DFT results

Formula  Symmetry  System  Method  Remark  Result
SnC  No. 160  +1.5% (0001) biaxial strain, out-of-plane dimension fixed  DFT (r2SCAN)  -  hole effective mass (harmonic mean over directions) 0.154 m_0
CaSO4  No. 63  -  DFT (PBEsol)  doubtful  hole effective mass (harmonic mean over directions) 2.551 m_0
HfZrO4  I41/a  -0.8% uniaxial strain along [001]  DFT (PBE)  doubtful  hole effective mass (harmonic mean over directions) 1.545 m_0
ordered MgSn0.5Ge0.5O3  No. 146  -  DFT (r2SCAN)  -  hole effective mass (harmonic mean over directions) 2.284 m_0
NaNbN2  R-3m  +1% biaxial strain in the (0001) plane  SCAN  -  hole effective mass (harmonic mean over directions) 0.309 m_0; strain energy per atom 2.826 meV per atom; mean biaxial stress (tension positive) 4.303 GPa
Ga2BP3  No. 9  -  DFT-LDA  -  hole effective mass (harmonic mean over directions) 0.278 m_0; G_Hill 76.69 GPa; Hill Young's modulus EH 187.0 GPa; Poisson's ratio (Voigt–Reuss–Hill average) 0.219; Vickers hardness predicted by an empirical model 11.58 GPa
MoO3  -  2D slab  GLLB-SC  -  hole effective mass (harmonic mean over directions) 1.380 m_0
YSc3In3N7  No. 160  -  DFT (PBEsol)  -  hole effective mass (harmonic mean over directions) 0.414 m_0
ScGe2SbS5  No. 156  -  r2SCAN+rVV10  -  hole effective mass (harmonic mean over directions) 1.176 m_0
ordered Sn0.125Ge0.875Se  No. 8  ε_biax = +1.6% in the (001) plane  GLLB-SC  -  hole effective mass (harmonic mean over directions) 1.470 m_0
β-BiI  C2/m  -  PBE+D3(BJ)  -  hole effective mass (harmonic mean over directions) 0.506 m_0
InB2P3  No. 146  ε_biax = +1% in the (11-20) plane  PBE+D3  -  hole effective mass (harmonic mean over directions) 0.356 m_0
ordered In0.6Al0.4P  No. 119  ε_biax = +1% in the (001) plane  DFT (PBEsol)  -  hole effective mass (harmonic mean over directions) 0.232 m_0; strain energy per atom 1.419 meV per atom; mean biaxial stress (tension positive) 0.981 GPa
half-Heusler HfNiSi  -  ε_biax = -3% in the (001) plane  DFT (r2SCAN)  -  hole effective mass (harmonic mean over directions) 0.581 m_0
Sr2TiSnO6  No. 38  constrained to the Ba2TiSnO6 lattice  LDA+U  doubtful  hole effective mass (harmonic mean over directions) 1.140 m_0
NaInW2O8  No. 3  constrained to the CuInW2O8 lattice  DFT (r2SCAN)  -  hole effective mass (harmonic mean over directions) 2.540 m_0
Y2Sc3In2N7  No. 160  +1% (0001) biaxial strain, out-of-plane dimension fixed  DFT (PBEsol)  -  hole effective mass (harmonic mean over directions) 0.427 m_0; strain energy per atom 3.481 meV per atom; mean biaxial stress (tension positive) 4.542 GPa
ordered Cd0.5Hg0.5Br2  No. 12  -  RPBE  -  hole effective mass (harmonic mean over directions) 1.009 m_0
InScO3  No. 156  ε_biax = +1.2% in the (11-20) plane  DFT (r2SCAN)  doubtful  hole effective mass (harmonic mean over directions) 1.335 m_0
ordered Cd0.25Zn0.75S  No. 156  -  DFT (PBEsol)  -  hole effective mass (harmonic mean over directions) 0.469 m_0
Ca3AsPO8  No. 160  under uniaxial strain of +1% in the [11-20] direction  DFT (PBE)  doubtful  hole effective mass (harmonic mean over directions) 2.658 m_0
ZrSiO4  No. 65  pressure: 5 GPa  DFT (PBEsol)  -  hole effective mass (harmonic mean over directions) 1.633 m_0
LiSbO3  No. 148  constrained to the LiBiO3 lattice  DFT (r2SCAN)  -  hole effective mass (harmonic mean over directions) 3.623 m_0
ordered CuIn0.5Ga0.5O2  No. 164  -  WC  doubtful  hole effective mass (harmonic mean over directions) 2.950 m_0